| Compound | Symmetry | Functional | Result |
|---|---|---|---|
| TaMnPt2 | I4/mmm | PBEsol | C12 206.2 GPa; C13 185.2 GPa; C33 432.0 GPa; C44 151.7 GPa; maximum site-projected spin moment 2.830 μ_B; ν_VRH 0.286 |
| CoHfPt₂ | I4/mmm | PBEsol | C12 204.9 GPa; C13 172.3 GPa; C33 376.6 GPa; C44 125.7 GPa; maximum site-projected spin moment 1.403 μ_B; ν_VRH 0.300 |
| AlCoIrMn | F4̄3m | PBEsol | C12 189.2 GPa; C44 151.8 GPa; maximum site-projected spin moment 2.894 μ_B; ν_VRH 0.300; longitudinal acoustic velocity (polycrystalline average) 5.787 km/s; aggregate shear-wave velocity V_S 3.092 km/s |
| AgCo₂Ni | I4/mmm | PBEsol | C12 195.3 GPa; C13 147.5 GPa; C33 261.3 GPa; C44 95.38 GPa; maximum site-projected spin moment 1.746 μ_B; ν_VRH 0.338 |